r²SCAN predicts that Hf2 S1 Se1 Te2 (Pmm2) (external pressure of 1 GPa) has an average volume per atom of 28.4 Å^3/atom. r²SCAN gives Be1 Mg3 N2 O1 (P4/mmm) an elastic constant C33 of 340.4 GPa, an elastic constant C44 of 48.94 GPa, a ν_H of 0.260, an isotropic aggregate V_P of 9.075 km s⁻¹, a S-wave velocity of the polycrystalline material of 5.170 km s⁻¹ and a Debye temperature Θ_D from the average sound velocity of 788.3 K. HSE predicts that tetragonal perovskite KNbO₃ (sheared by +3.6% between the [110] and [001] axes) (remark: doubtful: the cells may differ in a second way, such as a distortion that only some of them made, so their differences needn't come from the stated change) has a conduction-band effective mass of 0.53 mₑ. mBEEF predicts that As1 N2 P1 Pb4 Zn2 (Pm) (remark: doubtful: it includes the strain energy of another functional's geometry) has a formation energy from the elements of 0.19 eV/atom. rev-vdW-DF2 gives Mo3 Nb1 Se6 Te2 (P3m1) (biaxial ε_∥ = +1.6%, (0001) plane) an average volume per atom of 22.5 Å^3/atom. r²SCAN predicts that ScSiO (R-3m) has a conduction-band effective mass of 0.79 mₑ. r²SCAN gives Au1 Cd1 K1 Se2 (P2/c) a conduction-band effective mass of 0.36 mₑ. HSE gives ilmenite-type MgGeO₃ (under uniaxial strain of -1% in the [11̄00] direction) an a-axis length of 4.903 Å, a unit-cell edge length c of 13.77 Å, a density of 5.004 g cm⁻³, a mean nearest-neighbour distance of 1.886 Å, a shortest O–X distance (X in the first shell) of 1.852 Å and a longest O bond length in the first coordination shell of 2.182 Å. When MgGeO3 (ilmenite, R-3) is measured, a = 4.936, c = 13.76 Å (high-pressure form). When unstrained MgGeO3 (ilmenite, R-3) is measured, the density is 4.97 g/cm³. DSH predicts that I4 K3 Rb1 (Cmmm) has a calculated energy gap of 6.44 eV. HSE predicts that Nb4W (I4/m) has a calculated energy gap of 0.00 eV. HSE gives Ag2 In3 Sn1 Zr2 (Fmmm) a density of states N(E) averaged over approximately E_F ± 0.2 eV of 0.289 states/eV per atom. r²SCAN predicts that C2 Ti1 Zr1 (P3̄m1) has an average volume per atom of 11.6 Å^3/atom.